First-principles data

At the r2SCAN on r2SCAN+rVV10 geometries level, a Ru atom (bonded to 7 C, and to 3 Ge of the surface) of intact adsorbed Ru(EtCp)2 on pristine p(2×2)-reconstructed Ge(100) with buckled dimers (areal coverage of 0.78 per square nanometer) (remark: partly dissociated, with a bond stretched by over 18%) shows a Bader charge of Ru (ground state) of 0.33 e, a Bader charge of Ru (with the core hole, counting its charge) of 0.04 e and an adsorbate's gain of Bader electrons with the core hole (which overstates the charge transfer) of 0.71.
At the r2SCAN meta-GGA level, rhodium-site ruthenium in rhodium aluminide in Pm-3m shows a Bader charge of Ru of -2.42 e, a magnetic moment of Ru of 0 μB, a relaxation volume of -0.5 Å³, a shortest Ru-Al distance of 2.56 Å and a shortest Ru-Rh distance of 2.99 Å.
At the r2SCAN on r2SCAN+rVV10 geometries level, a surface Ru atom (bonded to 9 Ru, and to P of the adsorbate; 0.1 Å above the adsorbate-free surface's top heavy atom) beside intact adsorbed PCl3 on bare Ru(0001) (coverage 0.99 per nm²) (remark: at best metastable, as a reacted form is lower) shows a Bader charge of Ru (ground state) of -0.16 e and a Bader charge of Ru (with the core hole, counting its charge) of -0.45 e.
At the r2SCAN meta-GGA level, interstitially incorporated Ru in amorphous As2Se3 (charge state q = +4, lowest-energy site per supercell, averaged over supercells) (remark: a learned potential made the glass; the guest binds to a flaw of the glass in some cells) shows a Bader charge of Ru of 0.36 e and a net spin moment of 0.0 μB.
According to r2SCAN meta-GGA, interstitially incorporated Ru in amorphous TeO2 (charge state q = 0, lowest-energy site per supercell, averaged over supercells) (remark: a learned potential made the glass) has a Bader charge of Ru of 1.02 e and a net spin moment of 0.0 μB.
According to r2SCAN meta-GGA, interstitially incorporated Ru in amorphous ZnSnO3 (charge state q = +4, lowest-energy site per supercell, averaged over supercells) (remark: a learned potential made the glass; charge or spin leaves the guest in some cells) has a Bader charge of Ru of 1.96 e and a net spin moment of 3 μB.